a free-standing (100)-cut slab of Pbca TiO$_2$ (brookite) containing 6 layers of metal atoms (+2% biaxially strained bare slab, indexed to a 9.2 × 5.4 × 5.1 Å cell) was studied in r2SCAN+rVV10 (remark: not checked against measurements), where its in-plane stress along the cell's 5.22 Å edge (of the equally strained bulk crystal, positive if tensile) equals 5.46 GPa, its in-plane stress perpendicular to the cell's 5.22 Å edge (of the equally strained bulk crystal, positive if tensile) equals 5.81 GPa, its in-plane shear stress magnitude along the cell's 5.22 Å edge (of the equally strained bulk crystal) equals 0.00 GPa, its surface stress along the cell's 5.22 Å edge (positive if tensile) equals -4.52 N/m, its surface stress perpendicular to the cell's 5.22 Å edge (positive if tensile) equals -2.07 N/m and its magnitude of the shear surface stress along the cell's 5.22 Å edge equals 0.00 N/m.